Computed values

CaSn2N2 (R-3m) by r2SCAN+rVV10 -> net magnetization 0.0 μB per atom